Computed values

Formula	Case	Theory	Remark	Minimum activation energy over directions, referenced to bulk diffusion [eV]	Effective boundary activation energy with segregation, Qgb + E_seg, minus the bulk activation energy (lowest-Q direction) [eV]
O diffusion along the coincidence interface of Mo(110) with Si-terminated 3C-SiC(111)	6:5 coincidence cell, rotation angle 19.5°, SiC strained by 2.3% and 0.2%	PBEsol	the same calculation in r2SCAN missed its lab check; an idealized interface; the path in the bulk is nearly flat, and its top is unsure	1.44	-0.61
Cl diffusion along the Σ5 (001) twist grain boundary in fcc Cu	-	r2SCAN	this method missed its lab check; may depend on the cell's width	-0.52	-1.46